P-4m2 HgCdTe2(112) [zincblende (110)] on I-42d AgInTe2(110), fit 3 / r²SCAN+rVV10 with dielectric-dependent hybrid r²SCAN band edges (remark: not checked against measurements) / VBO (film relative to the substrate) -0.03 eV / CBO (film relative to the substrate) -0.46 eV
RbLaS2 (0001) with a Tm2O2S (0001) overlayer / r²SCAN+rVV10 / work of separation 0.17 J/m² / shortest distance across the interface 3.13 Å / potential step due to the interface dipole 0.26 eV
CaZn2P2 (0001) with a TbZn (110) overlayer / r²SCAN+rVV10 (remark: this method failed a lab check: work of separation) / work of separation 1.85 J/m²
Pm-3m LaZn(100) on Pnma TaVO5(100) / r²SCAN+rVV10 (remark: this method failed a lab check: work of separation) / work of separation 2.54 J/m²